Task: estimate the r2SCAN meta-GGA result for a Si dangling bond (backed by three N) with added Cl near the interface of Si3N4 on the polar faces of Al0.25Ga0.75N (1.0 Å into the amorphous Si3N4 from interface 2, the N face, (000-1), of Al0.25Ga0.75N against Si3N4) (remark: one site in one model; the site was built around H, so may be tight; a lower structure may be missing; not checked against measurements).
Answer: Cl binding energy at fixed charge state q = 0 (free-atom reference, positive = bound) 3.84 eV, energy cost of removing the bound Cl as a free atom with the Fermi energy at the valence band edge Ev of Al0.25Ga0.75N 1.30 eV, chlorine binding energy referenced to the isolated atom (Fermi energy at the center of the Al0.25Ga0.75N bandgap, positive if favorable) 2.75 eV and Cl binding energy Eb (free-atom reference, positive if bound, EF at the Al0.25Ga0.75N CBM) 3.84 eV

Q: What does HISS give for an N vacancy with added Cl near the interface of Al2O3 on Al0.25Ga0.75N(0001) (1.5 Å into the Al0.25Ga0.75N from interface 1, the Ga face, (0001), of Al0.25Ga0.75N against Al2O3) (remark: one site in one model; not checked against measurements)?
A: The Cl binding energy at fixed charge state q = 0 (free-atom reference, positive = bound) is 1.28 eV and the Cl binding energy Eb (free-atom reference, positive if bound, EF at the Al0.25Ga0.75N CBM) is 0.57 eV.

Q: What does r2SCAN meta-GGA give for a Si dangling bond (backed by three C) with added Cl near the interface of SiO2 on the polar faces of 4H-SiC (model 2) (0.8 Å into the 4H-SiC from interface 1, the Si face, (0001), of 4H-SiC against SiO2) (remark: one site in one model; the site was built around H, so may be tight; a lower structure may be missing; not checked against measurements)?
A: The Cl binding energy at fixed charge state q = 0 (free-atom reference, positive = bound) is 2.77 eV, the chlorine binding energy referenced to the isolated atom (εF = E_VBM of 4H-SiC, positive if favorable) is 1.50 eV, the E_bind(Cl) (isolated-atom reference, exothermic positive, EF at midgap of 4H-SiC) is 2.77 eV and the Cl binding energy relative to the gas-phase atom (positive when bound, electron chemical potential at the 4H-SiC CBM) is 2.68 eV.